DFT results

CoPtGe4 (No. 166) was studied in r2SCAN meta-GGA, where its Co 3d electron count per atom (filled states) equals 8.0, its Co 3d-band center vs. EF (occupied states) equals -1.91 eV, its Pt 5d electron count per atom (filled states) equals 8.9, its Pt 5d-band center vs. EF (occupied states) equals -4.39 eV, its Ge 4s electron count per atom (filled states) equals 1.5 and its Ge 4s-band center vs. EF (occupied states) equals -8.90 eV.
Within r²SCAN+rVV10, C12H12CuN2O7S (No. 2) is found to have a C 2p electron count per atom (filled states) of 2.6, an occupied C 2p band center relative to the valence band maximum of -5.32 eV, an O 2p electron count per atom (filled states) of 4.8, an occupied O 2p band center relative to the valence band maximum of -4.10 eV, a S 3p electron count per atom (filled states) of 1.5 and an occupied S 3p band center relative to the valence band maximum of -7.21 eV.
Within r2SCAN meta-GGA, MgAuAl4Ge2 (No. 166) is found to have an Au 5d electron count per atom (filled states) of 9.5, an Au 5d-band center vs. EF (occupied states) of -6.57 eV, an Al 3p electron count per atom (filled states) of 2.1, an Al 3p-band center vs. EF (occupied states) of -4.36 eV, a Ge 4s electron count per atom (filled states) of 1.4 and a Ge 4s-band center vs. EF (occupied states) of -8.67 eV.
(NH4)2Nd2(CO3)(C2O4)3·2H2O (No. 2) was studied in r²SCAN+rVV10, where its N 2p electron count per atom (filled states) equals 4.2, its occupied N 2p band center relative to the valence band maximum equals -7.38 eV, its H 1s electron count per atom (filled states) equals 0.4, its occupied H 1s band center relative to the valence band maximum equals -7.42 eV, its Nd 5d electron count per atom (filled states) equals 1.2 and its occupied Nd 5d band center relative to the valence band maximum equals -3.86 eV.
Within r2SCAN meta-GGA, Ca2GaF7 (No. 62) is found to have a Ga 4s electron count per atom (filled states) of 0.4, an occupied Ga 4s band center relative to the valence band maximum of -4.78 eV, a Ga 4p electron count per atom (filled states) of 0.5, an occupied Ga 4p band center relative to the valence band maximum of -2.86 eV, a F 2p electron count per atom (filled states) of 5.7 and an occupied F 2p band center relative to the valence band maximum of -1.29 eV.
Within r²SCAN+rVV10, La3Pd3Te4 (No. 220) is found to have a La 5d electron count per atom (filled states) of 2.1, a La 5d-band center vs. EF (occupied states) of -3.98 eV, a La 4f electron count per atom (filled states) of 0.2, a La 4f-band center vs. EF (occupied states) of -2.89 eV, a Pd 4d electron count per atom (filled states) of 9.2 and a Pd 4d-band center vs. EF (occupied states) of -4.26 eV.
Ba2InTeS5 (No. 36) was studied in r²SCAN+rVV10, where its Ba 5p electron count per atom (filled states) equals 6.0, its Ba 5p-band center vs. EF (occupied states) equals -13.12 eV, its In 5s electron count per atom (filled states) equals 1.0, its In 5s-band center vs. EF (occupied states) equals -7.13 eV, its In 5p electron count per atom (filled states) equals 1.6 and its Te 5s electron count per atom (filled states) equals 1.9.
TlInGaBr3 (P21/m) was studied in r²SCAN+rVV10, where its Ga 4s electron count per atom (filled states) equals 1.5, its occupied Ga 4s band center relative to the valence band maximum equals -5.08 eV, its Ga 4p electron count per atom (filled states) equals 1.4, its Br 4p electron count per atom (filled states) equals 5.3 and its occupied Br 4p band center relative to the valence band maximum equals -3.44 eV.